Crystal  Space group  Functional  CIELAB lightness  a* value  b*  CIELAB chroma C*
tetragonal CoFeGd2Si2  P-4m2  DFT-r2SCAN  70  6  5  8